Formula, Symmetry, System, Method, Theoretical band gap [eV]
LiCuP2, C2/m, -, WC, 0.0
Cd2As2O7, C2/c, -, DFT-PBEsol, 1.8
half-Heusler TiIrAs, -, -, DFT-HSE06, 1.7
Ni₄LiCu, P2/m, -, HISS, 0.0
CdSnZn₂Te₄, C2/m, "+3% biaxial strain parallel to (010), zero out-of-plane strain", DFT-r2SCAN, 0.0
CsLaIn₂I₆, R3, under biaxial strain of +1.6% in the (0001) plane, rev-vdW-DF2, 2.0
CsAuZrF₆, C2, cell parameters taken from CsInZrF₆, BEEF-vdW, 1.9
MgCdSSe, P3m1, "+3% biaxial strain parallel to (0001), zero out-of-plane strain", evGW0@r²SCAN, 2.5